{"compound": "cubic cobalt disilicide (CoSi2)", "space_group": "No. 225", "system": "randomly distributed C interstitials, 12.1 for every 100 sites of the host lattice, starting from the site picked by a density functional theory search", "method": "DFT-PBEsol", "remark": "the interstitials may not be on their most stable site; the lattice partly rebuilt itself on relaxing; some light atoms bonded to each other; not fully relaxed", "typical nearest-neighbor distance d(C–C) [Å]": 3.02, "typical dNN(C→Co) [Å]": 1.92, "typical dNN(C→Si) [Å]": 1.82, "typical nearest-neighbor distance d(Co–Co) [Å]": 3.67, "typical dNN(Co→Si) [Å]": 2.23, "typical nearest-neighbor distance d(Si–Si) [Å]": 2.54}
{"compound": "Ti", "space_group": "P63/mmc", "system": "randomly placed interstitial C atoms, 6.2 per 100 lattice sites", "method": "DFT-PBEsol", "typical nearest-neighbor distance d(C–C) [Å]": 3.38, "typical dNN(C→Ti) [Å]": 2.07, "typical nearest-neighbor distance d(Ti–Ti) [Å]": 2.83}
{"compound": "cubic tantalum(III) nitride (TaN)", "space_group": "No. 225", "system": "randomly distributed C_N substitutional defects, c = 5.8/100 per lattice site, or 12% relative to N sites only", "method": "DFT-PBEsol", "remark": "the perfect host distorts too", "typical nearest-neighbor distance d(C–C) [Å]": 3.08, "typical dNN(C→N) [Å]": 2.99, "typical dNN(C→Ta) [Å]": 2.14, "typical nearest-neighbor distance d(N–N) [Å]": 2.90, "typical dNN(N→Ta) [Å]": 2.18, "typical nearest-neighbor distance d(Ta–Ta) [Å]": 2.88}
{"compound": "Ir", "space_group": "Fm-3m", "system": "randomly placed interstitial C atoms, 2.9 per 100 lattice sites", "method": "DFT-PBEsol", "typical nearest-neighbor distance d(C–C) [Å]": 4.65, "typical dNN(C→Ir) [Å]": 2.03, "typical nearest-neighbor distance d(Ir–Ir) [Å]": 2.66}
{"compound": "cubic titanium(III) nitride (TiN)", "space_group": "No. 225", "system": "randomly distributed C_N substitutional defects, c = 12.0/100 per lattice site, or 24% relative to N sites only", "method": "DFT-PBEsol", "typical nearest-neighbor distance d(C–C) [Å]": 2.99, "typical dNN(C→N) [Å]": 2.98, "typical dNN(C→Ti) [Å]": 2.10, "typical nearest-neighbor distance d(N–N) [Å]": 2.97, "typical dNN(N→Ti) [Å]": 2.11, "typical nearest-neighbor distance d(Ti–Ti) [Å]": 2.97}
{"compound": "tetragonal copper dialuminide (CuAl2)", "space_group": "No. 140", "system": "randomly distributed C interstitials, concentration of 2.9 per 100 host sites", "method": "DFT-PBEsol", "typical nearest-neighbor distance d(C–C) [Å]": 5.36, "typical dNN(C→Cu) [Å]": 2.91, "typical dNN(C→Al) [Å]": 1.95, "typical nearest-neighbor distance d(Cu–Cu) [Å]": 2.42, "typical dNN(Cu→Al) [Å]": 2.53, "typical nearest-neighbor distance d(Al–Al) [Å]": 2.71}
{"compound": "cubic scandium trialuminide (Al3Sc)", "space_group": "No. 221", "system": "randomly distributed C interstitials, concentration of 12.0 per 100 host sites", "method": "DFT-PBEsol", "typical nearest-neighbor distance d(C–C) [Å]": 3.02, "typical dNN(C→Sc) [Å]": 2.18, "typical dNN(C→Al) [Å]": 2.02, "typical nearest-neighbor distance d(Sc–Sc) [Å]": 4.00, "typical dNN(Sc→Al) [Å]": 2.85, "typical nearest-neighbor distance d(Al–Al) [Å]": 2.86}
{"compound": "Ti36Al54C10 (amorphous)", "system": "from a melt-quench simulation", "method": "DFT-PBEsol", "remark": "some light atoms bonded to each other; a learned potential made the glass", "typical dNN(C–C) [Å]": 2.99, "representative nearest-Ti distance for C atoms [Å]": 2.05, "representative nearest-Al distance for C atoms [Å]": 2.05, "typical dNN(Ti–Ti) [Å]": 2.82, "representative nearest-Al distance for Ti atoms [Å]": 2.67, "typical dNN(Al–Al) [Å]": 2.62}
{"compound": "Ta54Al36C10 (amorphous)", "system": "from a melt-quench simulation", "method": "DFT-PBEsol", "remark": "a learned potential made the glass", "typical dNN(C–C) [Å]": 3.20, "representative nearest-Al distance for C atoms [Å]": 2.46, "representative nearest-Ta distance for C atoms [Å]": 2.12, "typical dNN(Al–Al) [Å]": 2.60, "representative nearest-Ta distance for Al atoms [Å]": 2.70, "typical dNN(Ta–Ta) [Å]": 2.77}
{"compound": "cubic nickel disilicide (NiSi2)", "space_group": "No. 225", "system": "randomly distributed C interstitials, concentration of 12.1 per 100 host sites", "method": "DFT-PBEsol", "remark": "the lattice partly rebuilt itself on relaxing; a cell changed shape, which a film might not allow", "typical nearest-neighbor distance d(C–C) [Å]": 3.13, "typical dNN(C→Ni) [Å]": 1.97, "typical dNN(C→Si) [Å]": 1.85, "typical nearest-neighbor distance d(Ni–Ni) [Å]": 3.46, "typical dNN(Ni→Si) [Å]": 2.26, "typical nearest-neighbor distance d(Si–Si) [Å]": 2.51}
{"compound": "cubic molybdenum (Mo)", "space_group": "No. 229", "system": "randomly distributed C interstitials, concentration of 6.0 per 100 host sites", "method": "DFT-PBEsol", "typical nearest-neighbor distance d(C–C) [Å]": 3.74, "typical dNN(C→Mo) [Å]": 1.97, "typical nearest-neighbor distance d(Mo–Mo) [Å]": 2.65}
{"compound": "Co", "space_group": "P63/mmc", "system": "randomly placed interstitial C atoms, 3.1 per 100 lattice sites, begun with parallel moments", "method": "DFT-PBEsol", "typical nearest-neighbor distance d(C–C) [Å]": 4.19, "typical dNN(C→Co) [Å]": 1.83, "typical nearest-neighbor distance d(Co–Co) [Å]": 2.41}